| Formula | Case | Theory | Remark | Result |
|---|---|---|---|---|
| F/Si(100)-(2×1) (1 ML, one F per dimer atom) | Si atom (in Cl2HSi; bonded to H and 2 Cl, and to F of the surface) of reacted SiHCl3 (split into Cl2FHSi (with F from the slab, with no bond to the surface) and Cl (on Si)), adsorbate coverage of 0.85 per nm² | r2SCAN ΔSCF on r2SCAN+rVV10 geometries | its lab check passed, but had no case like this; other products may be lower | Si 2p3/2 core-electron binding energy (CEBE) from the adsorbate-free substrate's vacuum level on a scale anchored to one measured line 109.01 eV; silicon 2p3/2 core-electron binding energy shift (ΔCEBE) from the same level in the substrate 3.47 eV; Si 2p3/2 initial-state shift vs. the substrate line 1.12 eV; screening component of the substrate-referenced silicon 2p3/2 binding-energy shift 2.35 eV |
| α-cristobalite SiO2(101) with 4.9 single silanols per nm² | surface Si atom (bonded to 3 O, and to C of the adsorbate; 1.7 Å below the adsorbate-free surface's top heavy atom) beside reacted C2F4 (turned into C2HF4O (with OH from the slab, on Si)), coverage 0.61 per nm² | HSE06 ΔSCF on r2SCAN+rVV10 geometries | its lab check passed, but had no case like this; other products may be lower | Si 2p3/2 core-electron binding energy (CEBE) from the adsorbate-free substrate's vacuum level on a scale anchored to one measured line 108.52 eV; silicon 2p3/2 core-electron binding energy shift (ΔCEBE) from the same level in the substrate -0.17 eV |